* Ta + Bi system (two neutral atoms in free space), energies in the center-of-mass system, collision at zero impact parameter, lowest state found: scalar-relativistic r2SCAN (remark: not checked against measurements) distance of closest approach (at 300 eV) 1.037 Å, distance of closest approach (at 1000 eV) 0.786 Å, distance of closest approach (at 3000 eV) 0.592 Å
* Ca + Re system (two neutral atoms in free space), energies in the center-of-mass system, collision at zero impact parameter, lowest state found: scalar-relativistic Hartree-Fock (remark: not checked against measurements) distance of closest approach (at 300 eV) 0.849 Å, distance of closest approach (at 1000 eV) 0.617 Å, distance of closest approach (at 3000 eV) 0.4376 Å
* Sc + Kr system (two neutral atoms in free space), energies in the center-of-mass system, collision at zero impact parameter, lowest state found: scalar-relativistic r2SCAN (remark: not checked against measurements) distance of closest approach (at 1000 eV) 0.549 Å, distance of closest approach (at 3000 eV) 0.3802 Å
* Se + Kr system (two neutral atoms in free space), energies in the center-of-mass system, collision at zero impact parameter, lowest state found: scalar-relativistic Hartree-Fock (remark: not checked against measurements) distance of closest approach (at 1000 eV) 0.617 Å, distance of closest approach (at 3000 eV) 0.4315 Å